Simulation summary

Compound, Space group, Case, lab value, Method, Result
Pt2SeS, P-4m2, temperature: 300, -, DFT-r2SCAN, "r2SCAN-BTE phonon thermal conductivity at 300 K, maximised over all directions 50.44 W m-1 K-1; lattice contribution to the thermal conductivity at 300 K (directional average, single isotope per element, r2SCAN + BTE) 49.17 W m-1 K-1; r2SCAN four-phonon scattering fraction for heat-carrying modes at 300 K 9 %; Λ50 at 300 K (phonon BTE, r2SCAN) 214.8 nm; r2SCAN-BTE κl ∥ a at 300 K 50.44 W m-1 K-1; κph(300 K) parallel to b from the Peierls–Boltzmann equation at the r²SCAN level 50.44 W m-1 K-1"
cubic spinel zinc gallate, -, temperature: 300, "thermal conductivity 22.13 W/(m K) (spinel, single crystal, 298 K)", DFT-r2SCAN, "r2SCAN-BTE phonon thermal conductivity at 300 K, maximised over all directions 23.80 W m-1 K-1; lattice contribution to the thermal conductivity at 300 K (directional average, single isotope per element, r2SCAN + BTE) 24.18 W m-1 K-1; 4-phonon to total scattering rate ratio for heat-carrying modes (phonon BTE, r2SCAN, 300 K) 4.2 %; Λ50 at 300 K (phonon BTE, r2SCAN) 183.0 nm; r2SCAN-BTE κl ∥ a at 300 K 23.80 W m-1 K-1; κph(300 K) parallel to b from the Peierls–Boltzmann equation at the r²SCAN level 23.80 W m-1 K-1"